Simulation summary

interstitial C near the interface of nitrided SiO2 on the polar faces of 4H-SiC, 0.6 Å into the amorphous SiO2 from interface 2, the C face, (000-1), of 4H-SiC against nitrided SiO2, bonded to 1 C + 1 O at charge +2, bonded to 1 C + 1 O + 1 Si at charge -2 by DFT-HSE06 (remark: one site in one model; one charge is only metastable; includes a wider rearrangement of the stack; this method missed its lab check) => ε(+1/0) − E_VBM, 4H-SiC -0.02 eV, +1/0 transition level below the CBM of 4H-SiC 3.15 eV, Et − Ev (+1/0), a-SiO2 2.26 eV, (+1/0) charge transition level below the CBM of amorphous SiO2 5.22 eV